crystal & case & theory & remark & transition level above valence band of Si0.75Ge0.25 (-1/-2) [eV] & transition level below conduction band of Si0.75Ge0.25 (-1/-2) [eV] & transition level above valence band of amorphous SiO2 (-1/-2) [eV] & transition level below conduction band of amorphous SiO2 (-1/-2) [eV] \\
\hline
near-interface V_Ge in a SiO$_2$/Si$_{0.75}$Ge$_{0.25}$(110) stack (Si$_{0.75}$Ge$_{0.25}$ strained to the Si lattice) & 2.6 Å into the Si$_{0.75}$Ge$_{0.25}$ from interface 2, site bonded to 4 Si & DFT-HSE06 & one site in one model; one charge is only metastable; this method missed its lab check & 0.92 & -0.02 & 4.78 & 2.69 \\